Sr₃Rh₈B₆ (Fmmm) (r2SCAN structure, axes a < b < c) was studied in r2SCAN + SOC + Boltzmann transport with a constant relaxation time (remark: the same calculation in r2SCAN missed its lab check on Hall coefficients for a constant mean free path), where its 295 K ordinary Hall coeff. (low field, B along a, − for electrons, + for holes) equals 5.80 ×10⁻¹⁰ m³/C, its ordinary low-field Hall coefficient RH for B ∥ b at 295 K (negative for electrons) equals 2.51 ×10⁻¹⁰ m³/C, its normal Hall coefficient at 295 K in a weak magnetic field parallel to c (negative for n-type conduction) equals 5.79 ×10⁻¹⁰ m³/C and its orientation-averaged normal Hall coefficient at 295 K (low field, negative for n-type conduction) equals 4.70 ×10⁻¹⁰ m³/C.

C15 CaPt₂ (Fd-3m) (r2SCAN structure) was studied in PBEsol + Boltzmann transport with a constant relaxation time (remark: the same calculation in r2SCAN missed its lab check on Hall coefficients for a constant mean free path; the mean Hall coefficient's sign depends on the scattering that is assumed), where its 295 K ordinary Hall coeff. (low field, − for electrons, + for holes) equals 1.75 ×10⁻¹⁰ m³/C.

MoSi2-type Zr₂Pd (I4/mmm) (r2SCAN structure) was studied in HSE06 + Boltzmann transport with a constant mean free path (remark: the same calculation in r2SCAN missed its lab check), where its 295 K ordinary Hall coeff. (low field, B along a, − for electrons, + for holes) equals 2.70 ×10⁻¹⁰ m³/C, its normal Hall coefficient at 295 K in a weak magnetic field parallel to c (negative for n-type conduction) equals -0.689 ×10⁻¹⁰ m³/C and its orientation-averaged normal Hall coefficient at 295 K (low field, negative for n-type conduction) equals 1.57 ×10⁻¹⁰ m³/C.

Ti₅Ge₃ (P6₃/mcm) (r2SCAN structure) was studied in LAK + Boltzmann transport with a constant mean free path (remark: the same calculation in r2SCAN missed its lab check; a component's sign depends on the scattering that is assumed), where its 295 K ordinary Hall coeff. (low field, B along a, − for electrons, + for holes) equals 0.018 ×10⁻¹⁰ m³/C, its normal Hall coefficient at 295 K in a weak magnetic field parallel to c (negative for n-type conduction) equals 1.94 ×10⁻¹⁰ m³/C and its orientation-averaged normal Hall coefficient at 295 K (low field, negative for n-type conduction) equals 0.657 ×10⁻¹⁰ m³/C.

Within r2SCAN + SOC + Boltzmann transport with a constant mean free path, LiPdAl₂ (Fm-3m) (r2SCAN structure) (remark: the same calculation in r2SCAN missed its lab check) is found to have a 295 K ordinary Hall coeff. (low field, − for electrons, + for holes) of 2.33 ×10⁻¹⁰ m³/C.

Hf₂Hg (I4/mmm) (r2SCAN structure) was studied in LAK + Boltzmann transport with a constant relaxation time (remark: the same calculation in r2SCAN missed its lab check on Hall coefficients for a constant mean free path; the lattice has imaginary phonons at 295 K in one or more functionals; the mean Hall coefficient's sign depends on the scattering that is assumed), where its 295 K ordinary Hall coeff. (low field, B along a, − for electrons, + for holes) equals -1.63 ×10⁻¹⁰ m³/C, its normal Hall coefficient at 295 K in a weak magnetic field parallel to c (negative for n-type conduction) equals 0.964 ×10⁻¹⁰ m³/C and its orientation-averaged normal Hall coefficient at 295 K (low field, negative for n-type conduction) equals -0.767 ×10⁻¹⁰ m³/C.

ZrBe₂ (P6/mmm) (r2SCAN structure) was studied in r2SCAN + SOC + Boltzmann transport with a constant relaxation time (remark: the same calculation in r2SCAN missed its lab check on Hall coefficients for a constant mean free path; the lattice has imaginary phonons at 295 K in one or more functionals), where its 295 K ordinary Hall coeff. (low field, B along a, − for electrons, + for holes) equals 0.610 ×10⁻¹⁰ m³/C, its normal Hall coefficient at 295 K in a weak magnetic field parallel to c (negative for n-type conduction) equals 4.05 ×10⁻¹⁰ m³/C and its orientation-averaged normal Hall coefficient at 295 K (low field, negative for n-type conduction) equals 1.76 ×10⁻¹⁰ m³/C.

beta-zirconium monosilicide (r2SCAN structure, axes c < a < b) was studied in LAK + Boltzmann transport with a constant relaxation time (remark: the same calculation in r2SCAN missed its lab check on Hall coefficients for a constant mean free path; a component's sign depends on the scattering that is assumed), where its 295 K ordinary Hall coeff. (low field, B along a, − for electrons, + for holes) equals -10.5 ×10⁻¹⁰ m³/C, its ordinary low-field Hall coefficient RH for B ∥ b at 295 K (negative for electrons) equals -1.97 ×10⁻¹⁰ m³/C, its normal Hall coefficient at 295 K in a weak magnetic field parallel to c (negative for n-type conduction) equals -21.3 ×10⁻¹⁰ m³/C and its orientation-averaged normal Hall coefficient at 295 K (low field, negative for n-type conduction) equals -11.2 ×10⁻¹⁰ m³/C.

Within PBEsol + Boltzmann transport with a constant relaxation time, PtIn2 (Fm-3m) (r2SCAN structure) (remark: the same calculation in r2SCAN missed its lab check on Hall coefficients for a constant mean free path) is found to have a 295 K ordinary Hall coeff. (low field, − for electrons, + for holes) of 1.38 ×10⁻¹⁰ m³/C.

Within r2SCAN + Boltzmann transport with a constant relaxation time, Lu₃Pt₄ (R-3) (r2SCAN structure) (remark: this method missed its lab check on Hall coefficients for a constant mean free path; the mean Hall coefficient's sign depends on the scattering that is assumed) is found to have a 295 K ordinary Hall coeff. (low field, B along a, − for electrons, + for holes) of -0.386 ×10⁻¹⁰ m³/C, a normal Hall coefficient at 295 K in a weak magnetic field parallel to c (negative for n-type conduction) of -3.02 ×10⁻¹⁰ m³/C and an orientation-averaged normal Hall coefficient at 295 K (low field, negative for n-type conduction) of -1.26 ×10⁻¹⁰ m³/C.

PdTe2 (P-3m1) (r2SCAN structure) was studied in LAK + Boltzmann transport with a constant relaxation time (remark: the same calculation in r2SCAN missed its lab check on Hall coefficients for a constant mean free path; without dispersion, so weakly bound layers or chains may lie too far apart), where its 295 K ordinary Hall coeff. (low field, B along a, − for electrons, + for holes) equals -2.92 ×10⁻¹⁰ m³/C, its normal Hall coefficient at 295 K in a weak magnetic field parallel to c (negative for n-type conduction) equals -3.06 ×10⁻¹⁰ m³/C and its orientation-averaged normal Hall coefficient at 295 K (low field, negative for n-type conduction) equals -2.96 ×10⁻¹⁰ m³/C.

NbCoSi (Pnma) (r2SCAN structure, axes b < a < c) was studied in r2SCAN + SOC + Boltzmann transport with a constant relaxation time (remark: the same calculation in r2SCAN missed its lab check on Hall coefficients for a constant mean free path; the mean Hall coefficient's sign depends on the scattering that is assumed), where its 295 K ordinary Hall coeff. (low field, B along a, − for electrons, + for holes) equals -21.1 ×10⁻¹⁰ m³/C, its ordinary low-field Hall coefficient RH for B ∥ b at 295 K (negative for electrons) equals 1.71 ×10⁻¹⁰ m³/C, its normal Hall coefficient at 295 K in a weak magnetic field parallel to c (negative for n-type conduction) equals -2.09 ×10⁻¹⁰ m³/C and its orientation-averaged normal Hall coefficient at 295 K (low field, negative for n-type conduction) equals -7.16 ×10⁻¹⁰ m³/C.